We ran r2SCAN on Au5Zn2Ga2 [C2/m] and found that its C44 is 21.2 GPa, its C55 is 33.4 GPa, its C66 is 9.8 GPa, its C15 is -13.1 GPa, its C25 is 6.7 GPa and its C35 is -22.4 GPa.

We ran r²SCAN+rVV10 on Bi5S7 [C2/m, monoclinic] and found that its C46 is 0.2 GPa.

When HfCoCuIn [F-43m, cubic] is calculated with r2SCAN, the C11 is 202 GPa, the C12 is 106 GPa and the C44 is 95.1 GPa.

We ran r2SCAN on TaPd6Sn [P4/mmm, tetragonal] and found that its C11 is 272 GPa, its C12 is 152 GPa, its C13 is 146 GPa, its C33 is 256 GPa, its C44 is 80.3 GPa and its C66 is 104 GPa.